DFT results

- Ru(0001) with a terrace Cl density of 6.0 per nm², etch step *RuO2 + *Cl → RuO2Cl(g) (the Ru is an adatom, and takes Cl from the terrace), 1.01 nm² supercell: rev-vdW-DF2//r²SCAN+rVV10 (remark: not checked against measurements) ΔE_rxn (to adsorbed products) 0.41 eV, ΔEr to the lowest-energy adsorbed product found -0.01 eV
- surface reaction CH3CH2OH(ads) + F(ads) → CH3CH2O(ads) + HF(ads) on Mo(110) bearing 10.7 preadsorbed F per nm², supercell area of 1.12 nm²: optB88-vdW//rev-vdW-DF2 (remark: not checked against measurements; the layer rearranges into a higher form than its reference, and a lower one may exist; an adsorbed state may be short-lived; the layer has a lower arrangement that the search missed) reaction energy with each species adsorbed separately 0.12 eV